Simulation summary

r²SCAN+rVV10 run on clean Si-Co-Si trilayer-terminated CoSi₂(111), Cl atom (bonded to B, and to Si of the surface; one of 3 alike) of intact adsorbed BCl3, coverage = 0.91/nm2 (remark: at best metastable, as a reacted form is lower) finished: bond length d(Cl-B) = 1.96 Å, distance from adsorbate Cl to the bonded surface Si atom = 2.37 Å, perpendicular height above the outermost heavy atom of the adsorbate-free substrate = 2.3 Å
DD-PBE0 on r²SCAN geometries run on Ni_i in a-SiCN:H ([H] = 39 at.%), charge state 0, averaged over the lowest-energy site in each cell (remark: not checked against measurements; the glass is a bond-switching model) finished: solution energy relative to a free Ni atom = -1.94 eV